Computed values

r²SCAN run on GaCoFeTa [F-43m, #216] finished: electrons per atom (filled shells, Ga 4s) = 1.1, band centre from the Fermi level (filled shells, Ga 4s) = -8.05 eV, electrons per atom (filled shells, Ga 4p) = 2.7, band centre from the Fermi level (filled shells, Ga 4p) = -3.97 eV